Computed values

- Mg2CdGeO4 (space group Cm): HSE06@PBE calculated direct gap Eg,dir 2.034 eV
- CaB2Te4 (space group #87): AFQMC cohesion energy 3.580 eV atom⁻¹
- K2NaUF6 (space group #225): SevenNet-0 (machine-learned potential) atomic volume 19.2 Å³ per atom
- Ga2Se2Te (space group #160): rVV10 (remark: without LO-TO splitting) ω_max(Γ) 211 cm-1
- 2H-SiGe: DFT-LDA θD from the mean sound velocity 469.5 K
- Ag2InBiI6 (space group R3): DFT (PBEsol) enthalpy of formation -0.49 eV atom⁻¹
- Zr3Ir2Si4 (space group C2/m): PET-OMat-S (machine-learned potential) enthalpy of formation -0.92 eV atom⁻¹
- Ti2PtNiSi2 (space group #160): mBEEF atomic volume 15.3 Å³ per atom
- GaSn (space group #187): HSE06 hybrid DFT near-Fermi-level density of states (DOS, window half-width ≈ 0.2 eV) 0.416 states/eV per atom
- KTlCdSnSe4 (space group #23): revTPSS (remark: doubtful) mh* (harmonic average over directions) 1.318 m0
- Pd5PbGe (space group #123): MACE-MPA-0 (machine-learned potential) bulk modulus B0 126 GPa
- SrNiAgSi (space group R3m), on the lattice of SrNiCuSi: DFT (PBEsol) near-Fermi-level density of states (DOS, window half-width ≈ 0.2 eV) 0.479 states/eV per atom, mean carrier speed at the Fermi energy 5.667 10⁵ m/s
- Li2HgSiSSe3 (space group #1), P1 ordered phase, 50% dissimilar pairs: PBE0 calculated energy band gap 2.81 eV
- PdAlSn (space group #99), at p = 4 GPa: PET-MAD-S 1.6 (machine-learned potential) atomic volume 17.3 Å³ per atom
- IrPtCuAl6 (space group P4mm): BLYP near-Fermi-level density of states (DOS, window half-width ≈ 0.2 eV) 0.413 states/eV per atom
- Pt5Ag (space group #65): WC atomic volume 15.4 Å³ per atom